{"compound": "diamond cubic Si", "system": "(V(Si) + Se(Si)) complex, charge q = 0, electron spin 1, symmetry ≈ C_3v", "method": "PBEsol on HSE06 geometries", "remark": "such values missed their lab check; the ground state is unsure; not corrected for spin contamination", "D_SS [MHz]": 593, "magnitude of the zero-field splitting parameter E (spin-spin contribution only) [MHz]": 0.00}
{"compound": "3C-SiC", "space_group": "F-43m", "system": "vacancy of Si, 3C polytype, charge -1, spin 3/2, about Td symmetry", "method": "hybrid DFT (HSE06)", "remark": "such values missed their lab check; not corrected for spin contamination; values under 150 MHz may be the supercell's", "D_SS [MHz]": 0.00, "magnitude of the zero-field splitting parameter E (spin-spin contribution only) [MHz]": 0.00}
{"compound": "diamond (C)", "system": "F(C) center, charge q = -1, electron spin 1, symmetry ≈ C_3v", "method": "hybrid DFT (HSE06)", "remark": "such values missed their lab check; not corrected for spin contamination", "D_SS [MHz]": 3339, "magnitude of the zero-field splitting parameter E (spin-spin contribution only) [MHz]": 0.00}